Computed values

| Compound | Space group | Theory | Superconducting T_c within the isotropic approximation to Eliashberg theory [K] |
|---|---|---|---|
| Ti3TaIn2C2 | P3m1 | isotropic Eliashberg theory in PBEsol | 0.0 |
| Pb4AsSe3 | R-3m | isotropic Eliashberg theory in PBEsol | 3.5 |
| AlB2-type ScB2 | P6/mmm | isotropic Eliashberg theory in PBEsol | 0.0 |
| RuB | P-6m2 | isotropic Eliashberg theory in PBEsol | 0.0 |
| TaGa3 | I4/mmm | isotropic Eliashberg theory in PBEsol | 0.0 |
| LaPdH3 | Pm-3m | isotropic Eliashberg theory in PBEsol | 0.0 |
| CaCuH3 | Pm-3m | isotropic Eliashberg theory in r2SCAN | 0.0 |
| HfRhSi | Pnma | isotropic Eliashberg theory in PBEsol | 2.7 |
| BiNiTe | P2_13 | isotropic Eliashberg theory in PBEsol | 0.0 |
| β-MoB2 | - | isotropic Eliashberg theory in PBEsol | 0.4 |
| Li2IrIn | F-43m | isotropic Eliashberg theory in PBEsol | 0.0 |
| LaYTe | I4/mmm | isotropic Eliashberg theory in PBEsol | 5.6 |